DFT results

Q: What does LAK ΔSCF on r2SCAN geometries give for a Ti atom (bonded to 5 N at 2.08 to 2.17 Å and 1 O at 2.09 Å; bonded to the added O; 4.4 Å into the electrode from the electrode's other outer plane) at interstitial O (2.4 Å into the electrode from the electrode's outer plane) in a stack of m-HfO2(010) with TiN(001) top and bottom electrodes and 7.5 additional O atoms per nm² (remark: atoms' shifts narrowly missed their lab check; one small model of the interface; includes a wider rearrangement of the stack)?
A: The core-level Ti 2p3/2 binding energy (from the Fermi level, calibrated to one measured line) is 455.00 eV and the core-level Ti 2p binding-energy shift (relative to the mean line inside the electrode without the defect) is -0.02 eV.

Task: estimate the PBEsol ΔSCF on r2SCAN+rVV10 geometries result for a surface Ti atom (bonded to 5 N, and to Cl of the adsorbate; 0.1 Å above the adsorbate-free surface's top heavy atom) beside the adsorbed product of the step TiCl4 → TiCl3* + Cl* on bare TiN(100) (coverage 0.86 per nm²) (remark: its lab check passed, but had no case like this; not fully relaxed in its magnetic state; its calibration, in a metal, may not carry over; the product may have lower forms).
Answer: core-level Ti 2p3/2 binding energy (from the Fermi level, calibrated to one measured line) 455.24 eV

Task: estimate the PBEsol ΔSCF on r2SCAN+rVV10 geometries result for a surface Ti atom (bonded to 5 O, and to F of the adsorbate; 1.7 Å below the adsorbate-free surface's top heavy atom; Ti-O 1.89 to 2.03 Å, Ti-adsorbate F 2.07 Å) beside intact adsorbed MoF6 on hydroxylated anatase TiO2(001), with 4.7 terminal OH per nm² (coverage 0.78 per nm²) (remark: its lab check passed, but had no case like this; the real surface's full reconstruction is left out; its calibration, in a metal, may not carry over; at best metastable, as a reacted form is lower; less sure for a transition metal in a compound).
Answer: core-level Ti 2p3/2 binding energy (from the vacuum level of the adsorbate-free surface, calibrated to one measured line) 463.31 eV

Task: estimate the PBEsol ΔSCF on r2SCAN+rVV10 geometries result for a Ti atom (in Cl3Ti; bonded to 3 Cl, and to 2 Co of the surface) of the adsorbed product of the step TiCl4 → TiCl3* + Cl* on bare Co(0001) slab (coverage 1.19 per nm²) (remark: its lab check passed, but had no case like this; its calibration, in a metal, may not carry over; the product may have lower forms; about the mean of a spin-split line; less sure for a transition metal in a compound).
Answer: core-level Ti 2p3/2 binding energy (from the Fermi level, calibrated to one measured line) 454.73 eV

Q: What does PBEsol ΔSCF on r2SCAN+rVV10 geometries give for a Ti atom (in C6H15O3Ti; bonded to 3 O, and to 2 O of the surface) of the adsorbed product of the step O-Ti(OiPr)3* + H2O → O-Ti(OH)(OiPr)2* + iPrOH (earlier: Ti(OiPr)4 binds at O-H and loses OiPr as iPrOH) on (-111)-oriented monoclinic HfO2 after surface hydroxylation (2.3 × 10¹⁴ terminal and 2.3 × 10¹⁴ bridging OH groups/cm²) (coverage 0.76 per nm²) (remark: its lab check passed, but had no case like this; its calibration, in a metal, may not carry over; the product may have lower forms; less sure for a transition metal in a compound)?
A: The core-level Ti 2p3/2 binding energy (from the vacuum level of the adsorbate-free surface, calibrated to one measured line) is 462.15 eV.

Q: What does r2SCAN ΔSCF on r2SCAN+rVV10 geometries give for a surface Ti atom (bonded to 8 Si, and to C and Co of the adsorbate; 0.1 Å below the adsorbate-free surface's top heavy atom) beside reacted Co(CO)3(NO) (split into C3CoO3 (on Si and Ti), N (on Si and Ti) and O (on Si and Ti)) on clean (001)-oriented C54 TiSi2 surface (coverage 0.64 per nm²) (remark: its lab check passed, but had no case like this; the thin slab distorts; the surface is metastable, as it has a lower form; its calibration, in a metal, may not carry over; other products may be lower)?
A: The core-level Ti 2p3/2 binding energy (from the Fermi level, calibrated to one measured line) is 453.88 eV.

Q: What does LAK ΔSCF on r2SCAN geometries give for a Ti atom (bonded to 1 C at 2.15 Å, 2 O at 2.22 to 2.28 Å and 2 Al at 2.93 to 3.14 Å; bonded to the added O; in the electrode's outer plane) at interstitial O (1.2 Å outside the electrode's outer plane) in a stack of amorphous HfO2 between Ti3AlC(001) electrodes (remark: atoms' shifts narrowly missed their lab check; one small model of the interface; includes a wider rearrangement of the stack; the stack's own moments are left out)?
A: The core-level Ti 2p3/2 binding energy (from the Fermi level, calibrated to one measured line) is 454.51 eV and the core-level Ti 2p binding-energy shift (relative to the mean line inside the electrode without the defect) is 0.34 eV.

Task: estimate the PBEsol ΔSCF on r2SCAN+rVV10 geometries result for a Ti atom (in C6H15O3Ti; bonded to 3 O, and to 3 O of the surface) of the adsorbed product of the step O-Ti(OiPr)3* + H2O → O-Ti(OH)(OiPr)2* + iPrOH (earlier: Ti(OiPr)4 binds at O-H and loses OiPr as iPrOH) on am-Ta2O5 with a surface OH concentration of 4.7 per nm² (coverage 0.79 per nm²) (remark: its lab check passed, but had no case like this; one small patch, and a learned potential made the glass; the surface is metastable, as it has a lower form; its calibration, in a metal, may not carry over; the product may have lower forms; less sure for a transition metal in a compound).
Answer: core-level Ti 2p3/2 binding energy (from the vacuum level of the adsorbate-free surface, calibrated to one measured line) 461.83 eV